Simulation summary

tetragonal Pb<sub>4</sub>CaS<sub>5</sub> (I4/m), neutral native Pb interstitial, supercell size: 30 atoms, reference: pure elements by r2SCAN meta-GGA → defect formation enthalpy ΔH<sub>f</sub> 3.11 eV
(110)-oriented orthorhombic SnTiS<sub>3</sub>Se surface (Imm2), 15.1 Å thin film by r2SCAN+SOC (remark: doubtful: it includes the strain energy of another functional's geometry) → specific surface energy 0.29 J/m2